Computed values

H at an O vacancy site in amorphous In Sb oxide with In and Sb in the atomic ratio 5:1, EF − E_CBM = 0, vs. ½O2 and ½H2 | DD-PBE0 (remark: a learned potential made the glass; not checked against measurements) | standard deviation over sites of the formation energy (charge +1): 0.35 eV
F occupying the oxygen site in amorphous 1:3:2 In-Ga-Zn oxide, EF − E_CBM = 0, vs. ½F2 and ½O2 | r²SCAN (remark: a learned potential made the glass; not checked against measurements) | standard deviation over sites of the formation energy (charge +1): 0.39 eV
O interstitial in amorphous In-Zn-O (In:Zn = 1:2), Fermi energy at EC, chemical potential set by ½O2 | HSE (remark: a learned potential made the glass; not checked against measurements, and a related check on crystals missed) | standard deviation over sites of the formation energy (charge -2): 0.38 eV
O vacancy occupied by one H in amorphous indium–gallium–tin–zinc oxide with In:Ga:Sn:Zn = 2:1:1:2, EF − E_CBM = 0, vs. ½O2 and ½H2 | HSE (remark: a learned potential made the glass; not checked against measurements; some of its traps are shallow in r2SCAN, and may ionise in a larger cell; at some sites another trap is over 1 eV lower) | standard deviation over sites of the formation energy (charge -1): 0.51 eV
H at an O vacancy site in amorphous In Y oxide with In and Y in the atomic ratio 5:1, EF − E_CBM = 0, vs. ½O2 and ½H2 | HSE (remark: a learned potential made the glass; not checked against measurements; some of its traps are shallow in r2SCAN, and may ionise in a larger cell) | standard deviation over sites of the formation energy (charge -1): 0.37 eV